delafossite silver indium oxide, -3% uniaxial strain along [11-20]; rSCAN; E<sub>strained</sub> − E<sub>unstrained</sub> 6.511 meV/atom; uniaxial stress σ (positive in tension) -4.572 GPa